crystal  case  functional  remark  ⁴⁷Ti principal hyperfine coupling constant (smallest in magnitude) [MHz]  principal value of A(⁴⁷Ti) with the second-largest magnitude [MHz]  largest-magnitude principal value of the ⁴⁷Ti hyperfine tensor [MHz]  core-polarization contribution to the ⁴⁷Ti isotropic hyperfine coupling [MHz]
m-zirconia  Ti-for-Zr substitution adjacent to a N-for-O substitution (Ti_Zr–N_O), charge +2, spin 1/2, on the O site with 3 Zr at a mean 2.09 Å, about C1 symmetry, nucleus: Ti with 6 O at 1.92 to 2.28 Å and 1 N at 2.02 Å, part of the defect, 2.02 Å from the atom with the most spin  HSE  transition-metal guests' couplings missed their lab check; much of the isotropic part may be the PAW potential's error; the orbital term is left out, and may be large  0.23  1.38  1.96  -2.44
rutile titanium dioxide  Co-for-Ti substitution (Co_Ti), charge -1, spin 2, about D2h symmetry, nucleus: Ti with 6 O at 1.90 to 1.99 Å, 2.93 Å from the atom with the most spin, mean of 2 alike  HSE  hardly checked against measurements for such a metal; the ground state is unsure  0.08  0.47  0.61  -0.05